Simulation summary

Task: estimate the rev-vdW-DF2//r2SCAN+rVV10 result for the reaction N(surface) + 3/2 Cl2(g) → 3 Cl(surface) + 1/2 N2(g) on reconstructed clean β-Si3N4(0001) surface after replacement of 4.0 N atoms per nm² with 3 Cl each (1.50 nm² surface cell) (remark: not checked against measurements; a rebuilt layer, which a real surface needn't reach; its edge-sharing tetrahedra may be unusually reactive).
Answer: mean reaction energy (from zero up to this coverage) -5.19 eV

Q: What does r2SCAN+rVV10 give for the reaction HF(g) → HF(surface, split or whole) on (10-10) surface of wurtzite ZnO with 4.5 HF per nm² adsorbed on the bare surface (1.34 nm² surface cell) (remark: not checked against measurements; a rebuilt layer, which a real surface needn't reach)?
A: The mean reaction energy (from zero up to this coverage) is -1.67 eV and the mean reaction energy (from 3.0 per nm² up to this coverage) is -1.55 eV.